tetragonal Nb2Mo intermetallic (I4/mmm), (110)-oriented surface by r²SCAN => work function 4.49 eV